Calculated properties

Compound, Space group, Case, Functional, Remark, Result
ordered In0.25Al0.75P0.5Sb0.5, P-4m2, -, LAK, -, formation enthalpy -0.37 eV per atom
SnPt3S8, C2/m, -, LDA, doubtful: it includes the strain energy of another functional's geometry, formation enthalpy -0.53 eV per atom
gamma′-TiNi3, -, -, PET-OMat-S (machine-learned potential), -, G_VRH 92.43 GPa; VRH-averaged elastic modulus E 239.2 GPa; single-crystal elastic constant C11 277.6 GPa; single-crystal elastic constant C12 151.9 GPa; single-crystal elastic constant C44 119.7 GPa; Voigt-Reuss-Hill Poisson ratio ν_VRH 0.294
V2Mn, I4/mmm, -1% biaxial strain in the (110) plane, r2SCAN, without LO-TO splitting, maximum zone-center phonon frequency (no LO-TO splitting) 376 cm-1
SrMgGaAl2, Imm2, -, r2SCAN, -, crystallographic density D_x 3.431 g/cm3; average distance from each atom to its closest neighbor 2.789 Å; a-axis length 4.418 Å; lattice constant b 4.450 Å; cell length c 11.60 Å; mean Ga-site bond distance (CN = 5) 2.688 Å
BaPbBO3Br, P3, +2.4% biaxial strain in the (0001) plane, r2SCAN, -, frequency of the lowest Γ-point optical mode (negative values denote imaginary frequencies) 53.76 cm-1; direction-averaged optical dielectric constant 3.118; isotropically averaged refractive index n(λ → ∞) 1.766; birefringence (n_e − n_o) -0.045
Pd5Co, P4/mmm, on the lattice of Rh5Co, r2SCAN, -, mean density of states in a window of roughly ±0.4 eV centred on E_F 1.194 states/eV per atom; highest zone-center phonon frequency of the computed cell 286.3 cm-1; maximum site-projected spin moment 2.225 Bohr magnetons
BaFeAsO6, P312, on the lattice of BaRuAsO6, PBEsol, -, magnetic moment 0.33 μB per atom